DFT results

rosiaite-type MnSb2O6; HSE06 (remark: without scattering by spins); 300 K lattice thermal conductivity (LTC) along a from the Peierls–Boltzmann equation using HSE06: 12.20 W/(m·K); phononic thermal conductivity κph parallel to the crystallographic b axis at 300 K from the BTE at the HSE06 level: 12.20 W/(m·K); phonon thermal conductivity along c at 300 K from Boltzmann transport calculations with the HSE06 hybrid functional: 5.03 W/(m·K); average lattice thermal conductivity without isotope scattering at 300 K from the Boltzmann transport equation using HSE06: 9.85 W/(m·K); lattice thermal conductivity along the most conductive direction at 300 K from the Boltzmann transport equation with HSE06: 12.20 W/(m·K)
ScTi3N4 (I4/mmm); G₀W₀@r²SCAN; inelastic lifetime τ of 2 eV electrons in the G0W0 approximation: 2.8 fs; inelastic mean free path (IMFP) of 2 eV electrons from G₀W₀: 0.6 nm; inelastic mean free path (IMFP) of 5 eV electrons from G₀W₀: 0.3 nm; G0W0 hole lifetime at 2 eV: 4.8 fs; G0W0 hole inelastic mean free path at 2 eV: 3.08 nm
Sc3GaO6(21-31) surface (R-3); r²SCAN; surface energy per unit area: 1.40 J/m²
CaAl2SnAs4 (I-42m); r²SCAN+rVV10; bulk modulus: 59 GPa